DFT results

Crystal  Functional  Electron barrier [eV]
Pd (111)/Na2O (111) (antifluorite structure) interface  r²SCAN+rVV10 with HSE06 band edges  2.54
In (101)/ZrO2 (−111) (baddeleyite structure) interface  r²SCAN+rVV10 with HSE06 band edges  1.08